DFT results

According to LDA, beta-silicon nitride (-0.8% [0001] uniaxial strain) has a hole mass (harmonic mean over directions) of 0.989 m_e. According to mTASK, SiCl₃ [R3̄] (remark: doubtful) has a hole mass (harmonic mean over directions) of 2.885 m_e.